Task: estimate the r²SCAN+rVV10 result for MnLaBa₂Te₅ (Cmc2₁, No. 36).
Answer: Mn spin moment magnitude (with SOC) 4.16 Bohr magnetons

Task: estimate the r²SCAN result for ordered ScMg₀.₅Hg₀.₅ (Fm3̄m, No. 225).
Answer: Sc spin moment magnitude (with SOC) 0.20 Bohr magnetons

Task: estimate the r²SCAN+U result for Cu₃BiO₄ (Pm3̄n, No. 223).
Answer: Cu spin moment magnitude (with SOC) 0.43 Bohr magnetons, O spin moment magnitude (with SOC) 0.20 Bohr magnetons and net spin magnetic moment including spin–orbit interaction 2.00 μB per formula unit

Task: estimate the r²SCAN+rVV10 result for NpBa₂Na₃Se₆ (C2/m, No. 12).
Answer: Np spin moment magnitude (with SOC) 2.43 Bohr magnetons

Q: What does r²SCAN give for IrNi₂Mn (I4̄m2, No. 119)?
A: The Mn spin moment magnitude (with SOC) is 3.38 Bohr magnetons.

Task: estimate the r²SCAN+U result for PuAl₂Ba₃O₈ (P3̄m1, No. 164).
Answer: Pu spin moment magnitude (with SOC) 3.37 Bohr magnetons and net spin magnetic moment including spin–orbit interaction 3.84 μB per formula unit

Task: estimate the r²SCAN result for FeTi₂Sb (P2₁/m, No. 11).
Answer: Fe spin moment magnitude (with SOC) 2.31 Bohr magnetons

Q: What does r²SCAN give for Zn₂Au₄Zr₃ (C2/m, No. 12)?
A: The Zr spin moment magnitude (with SOC) is 0.13 Bohr magnetons.

Q: What does r²SCAN+rVV10 give for MnCsSb (P4/nmm, No. 129)?
A: The Mn spin moment magnitude (with SOC) is 4.28 Bohr magnetons.

Task: estimate the r²SCAN result for Sn₂U₂S₇ (Imm2, No. 44).
Answer: U spin moment magnitude (with SOC) 1.18 Bohr magnetons

Q: What does r²SCAN give for CoNi2Ir8 (C2/m)?
A: The Co spin moment magnitude (with SOC) is 1.93 Bohr magnetons and the Ni spin moment magnitude (with SOC) is 0.49 Bohr magnetons.

Task: estimate the r²SCAN+rVV10 result for ordered GdOI₀.₅Cl₀.₅ (P4mm, No. 99).
Answer: Gd spin moment magnitude (with SOC) 6.82 Bohr magnetons

Task: estimate the r²SCAN result for Pt₅NiMn₄ (Pmmm, No. 47).
Answer: Mn spin moment magnitude (with SOC) 3.98 Bohr magnetons and Ni spin moment magnitude (with SOC) 0.96 Bohr magnetons

Task: estimate the r²SCAN+rVV10 result for UHCl₆ (P1̄, No. 2).
Answer: U spin moment magnitude (with SOC) 0.98 Bohr magnetons and net spin magnetic moment including spin–orbit interaction 0.93 μB per formula unit

Q: What does r²SCAN give for LiCdNp2O8 (C2/m)?
A: The Np spin moment magnitude (with SOC) is 0.38 Bohr magnetons and the net spin magnetic moment including spin–orbit interaction is 0.85 μB per formula unit.

Task: estimate the r²SCAN result for HgK₂CsF₆ (P2₁/c, No. 14).
Answer: Hg spin moment magnitude (with SOC) 0.34 Bohr magnetons

Q: What does r²SCAN+U give for PuTl₃Br₆ (P2₁/c, No. 14)?
A: The Pu spin moment magnitude (with SOC) is 4.64 Bohr magnetons and the net spin magnetic moment including spin–orbit interaction is 4.85 μB per formula unit.

Q: What does r²SCAN+rVV10 give for PuCuCsTe₃ (Cmcm, No. 63)?
A: The Pu spin moment magnitude (with SOC) is 4.33 Bohr magnetons.

Task: estimate the r²SCAN result for AuCo₄Zr (F4̄3m, No. 216).
Answer: Zr spin moment magnitude (with SOC) 0.43 Bohr magnetons, Co spin moment magnitude (with SOC) 1.78 Bohr magnetons and net spin magnetic moment including spin–orbit interaction 5.92 μB per formula unit

Task: estimate the r²SCAN+U result for Ni2PuO6 (Pnnm).
Answer: Ni spin moment magnitude (with SOC) 1.42 Bohr magnetons, Pu spin moment magnitude (with SOC) 1.26 Bohr magnetons and net spin magnetic moment including spin–orbit interaction 3.95 μB per formula unit

Task: estimate the r²SCAN+U result for CoPb₂TeO₆ (P1̄, No. 2).
Answer: Co spin moment magnitude (with SOC) 2.62 Bohr magnetons

Q: What does r²SCAN give for OsFeEuP₂ (I4̄m2, No. 119)?
A: The Eu spin moment magnitude (with SOC) is 6.78 Bohr magnetons and the Fe spin moment magnitude (with SOC) is 2.03 Bohr magnetons.

Task: estimate the r²SCAN+rVV10 result for Pu₃ScK₄Te₈ (R3̄m, No. 166).
Answer: Pu spin moment magnitude (with SOC) 4.79 Bohr magnetons and net spin magnetic moment including spin–orbit interaction 14.59 μB per formula unit

Task: estimate the r²SCAN+U+rVV10 result for Mn₃TlK₄Br₁₂ (Im3̄m, No. 229).
Answer: Tl spin moment magnitude (with SOC) 0.19 Bohr magnetons and Mn spin moment magnitude (with SOC) 4.41 Bohr magnetons